formula	symmetry	system	method	remark	result
monoclinic HfO2	P21/c	Sr on Hf's site next to a vacancy of O, on the O site with 3 Hf neighbours at a mean 2.08 Å, net spin 0 μB at charge 0 and 1 μB at charge -1	DFT-HSE06	the host also self-traps holes; such energies were too low in their lab check	vertical PL energy, valence band hole captured by the defect at q = -1 3.05 eV; E_abs for hole photoemission to the valence band from q = 0 (vertical) 5.72 eV
wurtzite aluminium nitride	-	Be_Al–V_N pair, net spin 0 μB at charge +2 and 1 μB at charge +1	DFT-HSE06	-	double donor level (2+/+) above Ev 1.59 eV; double donor level (2+/+) below Ec 4.00 eV
SiCl4* dissociation to SiCl3* + Cl* at the (100) surface of rhodium	-	-	harmonic transition-state theory on rev-vdW-DF2	this method missed its lab check on barriers; the saddle is mainly another motion than the bond's breaking; further bonds break past the saddle	log10 of the forward rate constant in s⁻¹ at 200 °C 11.5; log10 of the forward rate constant in s⁻¹ at 300 °C 11.6; log10 of the forward rate constant in s⁻¹ at 400 °C 11.7; log10 kb (s⁻¹ per site, unit coverages) at 300 °C -7.6; log10 of the reactive sticking coefficient at 300 °C 0.0
amorphous-phase Ga2O3	-	Ga atom (bonded to 4 O at 1.82 to 1.96 Å), defect-free, quenched sample 7	DFT-r2SCAN	such values missed their lab check; a learned potential made the glass; the sign means little, as η is near 1	⁷¹Ga quadrupole coupling C_Q (eQV_zz/h) 26.0 MHz; asymmetry ηQ of the quadrupole coupling tensor 0.97
a Si dangling bond (backed by two Si and one O) with As in place of the Si near the interface of SiO2 on Si0.75Ge0.25(001) strained to Si	-	0.8 Å into the Si0.75Ge0.25 from interface 2	DFT-HSE06	one site in one model	net spin moment, q = -2 0.00 Bohr magnetons; d(As–Si), shortest bond of the As atom, q = -2 2.302 Å; q_IAO(As), charge state -2 -0.37 e
diamond-cubic germanium	-	Bi_Ge–C_Ge pair, in its lowest form at each charge	DD-r²SCAN	-	lowest eigenvalue of the elastic dipole tensor in charge state 0 (positive for lattice expansion) -6.4 eV; middle principal value of the elastic dipole tensor Pij at q = 0 (positive = expands the crystal) -6.4 eV; maximum eigenvalue of the elastic dipole tensor Pij for q = 0 (positive = expansive) 4.4 eV
CH3C(CH2)(CH3)NH2_ads on platinum (111)	-	-	RPBE//rev-vdW-DF2	the same calculation in rev-vdW-DF2 missed its lab check	ΔE_form with CH4, NH3 and H2 gases as the energy reference 3.45 eV
zinc-blende SiGe	F-43m	Ga on Si's site next to a vacancy of Ge, an ordered alloy, net spin 0 μB at charge +1 and 1 μB at charge 0	HISS	the same atoms are lower as another defect; such values missed their lab check	E(q = +1, Req of q = 0) − E(q = +1, Req of q = +1) 0.18 eV; Huang-Rhys parameter for charge state +1, from the relaxed geometry of charge state 0 15; 1D effective phonon energy ħΩ, charge +1, +1/0 CCD 12 meV; E(q = 0, Req of q = +1) − E(q = 0, Req of q = 0) 0.06 eV; Huang-Rhys parameter for charge state 0, from the relaxed geometry of charge state +1 6.5; 1D effective phonon energy ħΩ, charge 0, +1/0 CCD 10 meV